DFT results

r²SCAN+rVV10 predicts that the reaction OH* + BuPO3H2 → O2P(OH)Bu* + H2O (BuPO3H2 = butylphosphonic acid) on amorphous SiO2 with 4.1 OH/nm² (simulation cell cross-section 1.45 nm²) (remark: one patch of a glass that a learned potential made; the slab has a lower form) has a H–O separation at the saddle point for the bond that forms of 1.00 angstrom, a Si–O separation at the saddle point for the bond that forms of 1.71 angstrom, a dTS(O–H) of the bond cleaved in the reaction of 1.57 angstrom, a dTS(Si–O) of the bond cleaved in the reaction of 2.00 angstrom, a lower limit on the imaginary-mode wavenumber at the TS of 81 cm^-1 and a ΔE_ZPE of the transition state with respect to the isolated reactants of 0.10 eV.